DFT results

DFT-LDA run on Ga₂In₃As₅ (R3m, no. 160), (112̄0)-oriented surface, 4.2 Å film finished: calculated band gap = 1.60 eV
GGA-PBE run on Hf3GeSe6S2, sheet finished: calculated band gap = 0.00 eV